Calculated properties

formula  system  functional  remark  energy change of the surface reaction, each species adsorbed on its own [eV]
elementary step cyclo[CH$_{2}$CH$_{2}$CH$_{2}$CHCH$_{2}$CH$_{2}$CHCH]* → 1,5-COD* + H* over Ru(0001)  cod: 1,5-cyclooctadiene  optB88-vdW//rev-vdW-DF2  not checked against measurements  -0.19
the reaction MoCp(CO)2* → Mo(CO)2* + (Cp)* on Mo(111)  -  optB88-vdW//rev-vdW-DF2  this method puts whole depositions too far uphill  -0.10